{"compound": "In4 La3 S12 Y1", "space_group": "Pm", "method": "PBEsol", "remark": "doubtful: the cell and its end members may not have kept one structure", "E_mix (ref. YInS3 and LaInS3, both Pnma) [meV per atom]": 1.802}
{"compound": "LaYIn2S6", "space_group": "Pmn21", "method": "mBEEF", "remark": "doubtful: the cell and its end members may not have kept one structure", "E_mix (ref. YInS3 and LaInS3, both Pnma) [meV per atom]": 1.100}